{"compound": "MgHgTe2", "space_group": "Pmn21", "method": "DFT (LDA)", "remark": "without LO-TO splitting", "highest zone-center phonon [cm-1]": 228}
{"compound": "V2TiTa3C6", "space_group": "P4mm, tetragonal", "method": "PET-OMat-S (machine-learned potential)", "remark": "without LO-TO splitting", "highest zone-center phonon [cm-1]": 703}